Calculated properties

- TaCrGe (#189): r²SCAN G-modulus 92.9 GPa, elastic modulus 233 GPa
- MgCrB4 (#191): r²SCAN G-modulus 159 GPa, elastic modulus 366 GPa